{"formula": "L12 MnNi3", "sg": "#221", "case": "Mo dopant on a Mn site (Mo_Mn), 1 out of 8", "xc": "optPBE-vdW", "remark": "doubtful: it includes the strain energy of another functional's geometry", "substitutional energy [eV]": 0.0}
{"formula": "PdAl3", "sg": "Pnma", "case": "Sn substituting for Al (9-fold site), 1 in 24", "xc": "DFT (r2SCAN)", "substitutional energy [eV]": 0.7}
{"formula": "LaCuO2", "sg": "#194", "case": "Lu dopant on a La site (Lu_La), 1 out of 8", "xc": "PET-OMat-S+D3(BJ) (machine-learned potential)", "substitutional energy [eV]": -0.2}
{"formula": "Ru3Sn7", "sg": "#229", "case": "Cd dopant on a Ru site (Cd_Ru), 1 out of 12", "xc": "MACE-MPA-0 (machine-learned potential)", "substitutional energy [eV]": 1.5}
{"formula": "CdHgSSe", "sg": "#156", "case": "I dopant on a S site (I_S) (next to 4 Cd), 1 out of 9", "xc": "PET-OMat-S+D3(BJ) (machine-learned potential)", "substitutional energy [eV]": 0.3}
{"formula": "La2Ni3IrSn4", "sg": "#21", "case": "Ga dopant on a Sn site (Ga_Sn) (site 2 of 3), 1 out of 12", "xc": "DFT (r2SCAN)", "substitutional energy [eV]": 0.0}
{"formula": "Fe2Pt", "sg": "#227", "case": "Ir dopant on a Pt site (Ir_Pt), 1 out of 8", "xc": "r2SCAN+rVV10", "remark": "doubtful: it includes the strain energy of another functional's geometry", "substitutional energy [eV]": 0.5}
{"formula": "TiPd2", "sg": "#139", "case": "Li dopant on a Pd site (Li_Pd), 1 out of 18", "xc": "DFT (PBEsol)", "substitutional energy [eV]": 0.4}